DFT results

| compound | space group | functional | ΔE_f [eV per atom] |
|---|---|---|---|
| BaSr2Hf3O9 | Cmmm | MACE-MPA-0 (machine-learned potential) | -3.5 |